Calculated properties

We ran HSE06@PBE on the Li<sub>2</sub>HCl(10-10) surface [R-3m] (5.8 Å film) and found that its electron affinity is 1.37 eV.
When an isolated sheet of In<sub>2</sub>O<sub>2</sub>ClBr [Pmm2] (2 layers) is calculated with PBE+D3(BJ) (remark: doubtful), the electron affinity is 5.35 eV.
When the lithium zinc antimonide(11-20) surface [P6<sub>3</sub>mc] (4.3 Å film) is calculated with PBEsol, the electron affinity is 3.34 eV.
We ran RPBE on the (11-20) surface of Pb2SeTe [R-3m] (9.0 Å film) and found that its electron affinity is 3.60 eV.
We ran PBEsol on the hafnium titanate(100) surface [I-4m2] (7.8 Å film) and found that its electron affinity is 3.88 eV.
We ran PBE on the potassium aluminum molybdate(10-10) surface [P-3m1] (9.7 Å film) and found that its electron affinity is 5.74 eV.
We ran PBE+D3(BJ) on the (11-20) face of Mg<sub>3</sub>ZnSe<sub>4</sub> (magnesium zinc selenide) [R-3m] (9.6 Å film) and found that its electron affinity is 3.91 eV.
When the B3 aluminum phosphide(110) surface (5.8 Å film) is calculated with LDA, the electron affinity is 5.32 eV.
When the beta-cesium chloride(001) surface (14.2 Å film) is calculated with rVV10, the electron affinity is 1.57 eV.
We ran rVV10 on an isolated sheet of boron arsenide [P6<sub>3</sub>/mmc] (3 layers) and found that its electron affinity is 4.86 eV.
When the (11-20) face of CdZnSe<sub>2</sub> (cadmium zinc selenide) [R3m] (8.3 Å film) is calculated with HSE06@PBE, the electron affinity is 3.91 eV.
We ran PBE0 on the (010) surface of SnSiGe [Cm] (6.3 Å film, hydrogen-capped) and found that its electron affinity is 2.69 eV.
We ran PBE+D3(BJ) on the (100) face of argutite (germania) (11.2 Å film) and found that its electron affinity is 6.47 eV.
When the (010) surface of Ga3AlAs4 [Cm] (5.9 Å film) is calculated with PBE0@PBE, the electron affinity is 3.95 eV.
When an isolated sheet of 3R-MoSSe (1 layer) is calculated with PBE+D3(BJ) (remark: doubtful), the electron affinity is 3.56 eV.
We ran r2SCAN on the CuPt-ordered AlInP<sub>2</sub>(11-20) surface [R3m] (10.1 Å film) and found that its electron affinity is 4.27 eV.
We ran r²SCAN+D3(BJ) on an isolated sheet of BiCaS<sub>2</sub>F and found that its electron affinity is 4.07 eV.
We ran PBE0@PBE on a (100) film of GeSiN2O (about 10 Å thick (on the ordered crystal's own axes), with P for the outermost N) and found that its electron affinity is 2.99 eV.
When an isolated sheet of Ga<sub>2</sub>InSe<sub>2</sub>S [Cm] (2 layers) is calculated with LDA (remark: doubtful), the electron affinity is 4.55 eV.
When the SnPb<sub>2</sub>Se<sub>2</sub>Te(010) surface [Imm2] (12.4 Å film) is calculated with PBEsol, the electron affinity is 3.65 eV.
We ran r2SCAN on the (010) face of In<sub>4</sub>AlGaAs<sub>6</sub> (indium aluminum gallium arsenide) [Cm] (12.6 Å film) and found that its electron affinity is 4.01 eV.
When an isolated sheet of MoWS<sub>2</sub>Se<sub>2</sub> [Cm] (2 layers) is calculated with LDA (remark: doubtful), the electron affinity is 4.32 eV.
We ran PBE on the (0001) surface of beta-Ge3N4 [P63/m] (7.7 Å film) and found that its electron affinity is 5.18 eV.
We ran HSE06@PBE on the NbNO(100) surface [I4<sub>1</sub>md] (7.8 Å film) and found that its electron affinity is 4.25 eV.